compound; symmetry; method; computed VBM–CBM gap [eV]
PbMgSeTe; P2/m, no. 10; hybrid DFT (HSE06); 0.7